Computed values

* Ir5Ga4Al [P4/mmm]: r2SCAN meta-GGA C_abs/V of a small sphere in water (400–700 nm) 15 μm²/μm³, C_abs/V of a small sphere in water (700–1350 nm) 6.0 μm²/μm³
* Hf2NbGe2 [P4/mbm]: r2SCAN meta-GGA C_abs/V of a small sphere in water (400–700 nm) 13 μm²/μm³, C_abs/V of a small sphere in water (700–1350 nm) 5.7 μm²/μm³
* Er2Mn2O7 pyrochlore: r2SCAN+U C11 379 GPa, C12 132 GPa, C44 128 GPa
* BiMgRh2O6 [R3]: r2SCAN meta-GGA DOS(E_F) 0.43 per eV per atom
* AgZnF3 [R-3c]: r2SCAN meta-GGA Bader partial charge averaged over Ag sites 0.80 e, Bader partial charge averaged over Zn sites 1.52 e, Bader partial charge averaged over F sites -0.77 e
* K3AgZr2Se6 [C2/m]: r2SCAN+rVV10 shifted to the HSE06 gap long-wavelength refractive index 2.63, high-frequency dielectric constant ε_∞ 6.90, 589 nm refractive index 3.41, Δn(λ → ∞) 0.318, birefringence value (Δn) at λ = 589 nm 1.084, photon energy at which the direct absorption coefficient reaches 1 μm⁻¹ 2.12 eV
* Ca3Ga3SbSi2O14 [P321]: r2SCAN meta-GGA shear modulus μ 40.1 GPa, elastic modulus (E) 108 GPa, Poisson coefficient 0.34, density 4.28 g cm⁻³, bulk modulus of elasticity 114 GPa, universal anisotropy index A^U 0.37
* Ba2AuAs [R3m]: HSE06 hybrid DFT calculated minimum vertical gap between the valence and conduction bands 1.19 eV, calculated SOC-corrected band gap 1.02 eV, calculated smallest direct gap including spin–orbit coupling (SOC) 1.14 eV
* YThPd2 [Amm2]: r2SCAN meta-GGA average Bader volume per Y atom 16.2 Å^3, average Bader volume per Th atom 24.0 Å^3, average Bader volume per Pd atom 26.8 Å^3
* Sc4C2AsS [P-6m2]: r2SCAN meta-GGA E_f -1.26 eV atom⁻¹
* Na2InAlS4 [I-4]: r2SCAN+rVV10 pressure derivative of the band gap 19.6 meV/GPa, calculated slope of E_g versus the natural logarithm of volume -0.54 eV, calculated direct band gap deformation potential ∂E_g,dir/∂ln V -0.54 eV, bulk modulus of elasticity 27.6 GPa
* CsTlCrCl6 [P312]: r2SCAN+U+rVV10 net spin moment 0.22 μB per atom